DFT results

MACE-MPA-0 (machine-learned potential) run on GeS in R3m finished: lowest zone-centre optic mode frequency (negative when imaginary) = 132.2 1/cm
MACE-MPA-0 (machine-learned potential) run on RuCo2Ni in P4/mmm finished: lowest zone-centre optic mode frequency (negative when imaginary) = 147.3 1/cm